First-principles data

Au2GeSb (space group R-3m), (11-20) face, d_slab = 7.9 Å; SCAN+rVV10; calculated bandgap energy: 0.00 eV
Ba3Al2GeSi, (100) film, about 11 Å thick (on the ordered crystal's own axes); DFT-HSE06; calculated bandgap energy: 0.00 eV
Ba2Ta2O7 (space group C2/m); DFT-PBEsol; calculated bandgap energy: 4.23 eV
Fe3CoPtNi3 (space group Pmm2); DFT-PBEsol; calculated bandgap energy: 0.00 eV